[DFT-LDA] C₃FN (space group P2₁/m), at p = 3 GPa: electron effective mass = 1.41 m_0
[DFT-LDA] AuS₂Cl (space group C222₁): electron effective mass = 0.31 m_0